Q: What does CCSD(T)//ωB97X-D3(BJ) give for the reaction CI4(g) + e⁻ → CI3⁺(g) + I⁻(g) + e⁻ (remark: not checked against measurements)?
A: The thermochemical threshold E_th(0 K) is 6.07 eV.

Q: What does transition-state theory on r²SCAN+rVV10 give for the reaction O-H* + MoO2Cl2 → O-MoOCl2(OH)* on hydroxylated ZrO2(-111) in the monoclinic phase, with 4.5 bridging OH/nm² (1.33 nm² cell, gas at 10 Pa) (remark: this method missed its lab check on sticking probabilities; includes a rearrangement of the surface; with estimated vibrations)?
A: The log10(A / s⁻¹) for the reaction from the adsorbed state at 250 °C is 12.3 and the log10 of the rate constant from the adsorbed state in s⁻¹ at 250 °C is 1.2.

Q: What does scalar-relativistic r²SCAN give for the Rb–Sr pair (neutral atoms, isolated) (lowest electronic state found, the interaction energy over the bare nuclei's repulsion) (remark: not checked against measurements)?
A: The V(r)/[Z₁Z₂e²/(4πε₀r)] at a separation of 3.5 Å is 5.05e-05, the V(r)/[Z₁Z₂e²/(4πε₀r)] at a separation of 3.75 Å is 6.86e-06 and the V(r)/[Z₁Z₂e²/(4πε₀r)] at a separation of 4 Å is -2.32e-05.

Q: What does r²SCAN give for an O atom (neighbours Ga at 1.87 Å (which has 5 O), Ga at 1.89 Å (5 O), Ga at 1.89 Å (4 O); 2.71 Å from the defect) at an O vacancy (charge +2; the missing O was bonded to 3 Ga; nearest metals Ga at 1.9 Å, Ga at 2.1 Å, Ga at 2.3 Å, Ga at 3.0 Å and Ga at 3.1 Å) in amorphous Ga2O3 (remark: such values missed their lab check; a learned potential made the glass; includes a lasting rearrangement of the glass)?
A: The ¹⁷O C_Q is 5.41 MHz and the quadrupolar asymmetry is 0.58.